Computed values

We ran SevenNet-0+D3(BJ) (machine-learned potential) on ordered In0.4Al0.6N (space group R3m, no. 160) (+1% biaxial strain parallel to (0001)) and found that its E_strained − E_unstrained is 2.793 meV atom⁻¹ and its mean biaxial stress (tension positive) is 3.529 GPa.

We ran PBEsol on BeO (space group P42/mnm, no. 136) (uniaxial ε_[110] = +2%, ε_⊥ = 0) and found that its E_strained − E_unstrained is 3.281 meV atom⁻¹ and its uniaxial tensile stress (negative in compression) is 7.294 GPa.

We ran SCAN+rVV10 on YAlO3 (space group Imma, no. 74) (uniaxial ε_[100] = -3%, ε_⊥ = 0) and found that its E_strained − E_unstrained is 13.10 meV atom⁻¹ and its uniaxial tensile stress (negative in compression) is -13.69 GPa.

We ran r²SCAN+D3(BJ) on In2Ga2S3Se (space group Cm, no. 8) (+1% biaxial strain parallel to (100)) and found that its E_strained − E_unstrained is 1.659 meV atom⁻¹ and its mean biaxial stress (tension positive) is 1.058 GPa.

We ran PBEsol on ceria (CeO2) (space group Fm-3m, no. 225) (+0.5% biaxial strain parallel to (111)) and found that its E_strained − E_unstrained is 0.392 meV atom⁻¹ and its mean biaxial stress (tension positive) is 1.238 GPa.

When Ga2NP (space group R3m, no. 160) (under uniaxial strain of -1% in the [1-100] direction) is calculated with PET-MAD-S 1.6 (machine-learned potential), the E_strained − E_unstrained is 0.737 meV atom⁻¹ and the uniaxial tensile stress (negative in compression) is -1.583 GPa.

When Li3TaSe2Te2 (space group Cmm2) (-0.75% uniaxial strain along [010]) is calculated with r²SCAN, the E_strained − E_unstrained is 0.071 meV atom⁻¹ and the uniaxial tensile stress (negative in compression) is -0.089 GPa.

We ran PBEsol on ScIn3AlN5 (space group R3m, no. 160) (under uniaxial strain of +3% in the [1-100] direction) and found that its E_strained − E_unstrained is 6.167 meV atom⁻¹ and its uniaxial tensile stress (negative in compression) is 4.716 GPa.

We ran LDA on Pb4CdSTe4 (space group R-3m, no. 166) (biaxially strained by +1.6% in the (0001) plane, cell otherwise fixed) and found that its E_strained − E_unstrained is 5.673 meV atom⁻¹ and its mean biaxial stress (tension positive) is 1.819 GPa.

We ran LDA on MgSnBr6 (space group R-3, no. 148) (biaxially strained by +3% in the (0001) plane, cell otherwise fixed) and found that its E_strained − E_unstrained is 7.745 meV atom⁻¹ and its mean biaxial stress (tension positive) is 1.501 GPa.

When SrIn2O4 (space group Pnma) (+1.6% biaxial strain in the (001) plane) is calculated with PBEsol, the E_strained − E_unstrained is 4.916 meV atom⁻¹ and the mean biaxial stress (tension positive) is 3.642 GPa.

When rock salt InN (space group Fm-3m, no. 225) (-1.6% biaxial strain parallel to (110)) is calculated with LDA, the E_strained − E_unstrained is 8.345 meV atom⁻¹ and the mean biaxial stress (tension positive) is -6.618 GPa.

We ran r²SCAN on Sr6Bi3IBr2 (space group C2/m) (+3% biaxial strain in the (001) plane) and found that its E_strained − E_unstrained is 9.877 meV atom⁻¹ and its mean biaxial stress (tension positive) is 1.303 GPa.

We ran r²SCAN+rVV10 on spinel CdAl2O4 (space group Fd-3m) (+4.5% shear strain between [110] and [001]) and found that its E_strained − E_unstrained is 6.905 meV atom⁻¹ and its shear stress component is 4.731 GPa.

We ran MACE-MPA-0 (machine-learned potential) on Ca2Cu2PAs (space group P-6m2, no. 187) (uniaxial ε_[1-100] = +1.6%, ε_⊥ = 0) and found that its E_strained − E_unstrained is 2.295 meV atom⁻¹ and its uniaxial tensile stress (negative in compression) is 2.316 GPa.

When wurtzite InAs (space group P63mc, no. 186) (-3% biaxial strain parallel to (0001)) is calculated with PBEsol, the E_strained − E_unstrained is 19.66 meV atom⁻¹ and the mean biaxial stress (tension positive) is -3.847 GPa.

When Sc3S2 (space group R-3m, no. 166) (uniaxial ε_[0001] = +2.4%, ε_⊥ = 0) is calculated with SevenNet-l3i5 (machine-learned potential), the E_strained − E_unstrained is 5.059 meV atom⁻¹ and the uniaxial tensile stress (negative in compression) is 3.400 GPa.

When SrCaZrPbO6 (space group R3, no. 146) (under uniaxial strain of +0.8% in the [1-100] direction) is calculated with r²SCAN+rVV10, the E_strained − E_unstrained is 0.511 meV atom⁻¹ and the uniaxial tensile stress (negative in compression) is 1.479 GPa.

We ran r²SCAN on InTaO4 (space group Cmmm) (+3% biaxial strain in the (001) plane) and found that its E_strained − E_unstrained is 21.63 meV atom⁻¹ and its mean biaxial stress (tension positive) is 9.267 GPa.

When Mg3BN3 (space group P4/mmm, no. 123) (uniaxial ε_[110] = +2.4%, ε_⊥ = 0) is calculated with PET-OMat-S (machine-learned potential), the E_strained − E_unstrained is 3.100 meV atom⁻¹ and the uniaxial tensile stress (negative in compression) is 3.679 GPa.

We ran r²SCAN on cinnabar-type CdTe (+2.4% biaxial strain parallel to (10-10)) and found that its E_strained − E_unstrained is 7.429 meV atom⁻¹ and its mean biaxial stress (tension positive) is 1.643 GPa.

We ran PBEsol on CuPN2 (space group I-42d) (-2.4% biaxial strain in the (110) plane) and found that its E_strained − E_unstrained is 15.33 meV atom⁻¹ and its mean biaxial stress (tension positive) is -11.00 GPa.

When NaAg3HfS4 (space group P-43m, no. 215) (strained +3.38% in shear between [001] and [110]) is calculated with r²SCAN, the E_strained − E_unstrained is 0.800 meV atom⁻¹ and the shear stress component is 0.301 GPa.

When α-V2O5 (space group Pmmn, no. 59) (biaxially strained by +3% in the (100) plane, cell otherwise fixed) is calculated with MACE-MPA-0+D3(BJ) (machine-learned potential), the E_strained − E_unstrained is 9.584 meV atom⁻¹ and the mean biaxial stress (tension positive) is 3.570 GPa.

We ran PBEsol on stannite Cu2CdSnS4 (space group I-42m) (+2.4% uniaxial strain along [001]) and found that its E_strained − E_unstrained is 1.631 meV atom⁻¹ and its uniaxial tensile stress (negative in compression) is 1.084 GPa.

We ran r²SCAN on Cs2YbCl4 (space group I4/mmm, no. 139) (+0.75% biaxial strain parallel to (001)) and found that its E_strained − E_unstrained is 0.604 meV atom⁻¹ and its mean biaxial stress (tension positive) is 0.354 GPa.

When SnO (space group Pmn21, no. 31) (strained +1.2% in shear between [100] and [001]) is calculated with rVV10, the E_strained − E_unstrained is 0.192 meV atom⁻¹ and the shear stress component is 0.257 GPa.

When Al4SiC4 (space group P63mc) (+0.75% biaxial strain in the (0001) plane) is calculated with PET-OMAD-S (machine-learned potential), the E_strained − E_unstrained is 1.745 meV atom⁻¹ and the mean biaxial stress (tension positive) is 3.278 GPa.

We ran PET-OMat-S (machine-learned potential) on HfZr2TiO8 (space group P-42m) (+0.5% biaxial strain in the (100) plane) and found that its E_strained − E_unstrained is 0.691 meV atom⁻¹ and its mean biaxial stress (tension positive) is 1.968 GPa.

We ran GFN1-xTB (tight binding) on wurtzite GaP (space group P63mc, no. 186) (+1% biaxial strain parallel to (11-20)) and found that its E_strained − E_unstrained is 1.988 meV atom⁻¹ and its mean biaxial stress (tension positive) is 1.402 GPa.

We ran PET-OMat-S (machine-learned potential) on Ir6Zn3ZrAl2 (space group Immm, no. 71) (-0.75% biaxial strain parallel to (100)) and found that its E_strained − E_unstrained is 1.955 meV atom⁻¹ and its mean biaxial stress (tension positive) is -2.927 GPa.

When SnCd4Se5 (space group I-4) (+2% biaxial strain in the (001) plane) is calculated with LDA, the E_strained − E_unstrained is 2.188 meV atom⁻¹ and the mean biaxial stress (tension positive) is 0.587 GPa.